DFT results

Within r2SCAN+rVV10, orthorhombic AgCuIn2Sn2S8 (001) (space group Imm2, orthorhombic) is found to have a surface energy of 0.6 J/m². tetragonal AgMg2AlS4 (102) (space group I-42m, tetragonal) was studied in r2SCAN+rVV10, where its surface energy equals 0.8 J/m². tetragonal AgAlSnSe4 (110) (space group I-4, tetragonal) was studied in r2SCAN+rVV10, where its surface energy equals 0.7 J/m². The (311) surface of RuO4 (space group P-43n) was studied in r2SCAN, where its surface energy equals 0.1 J/m².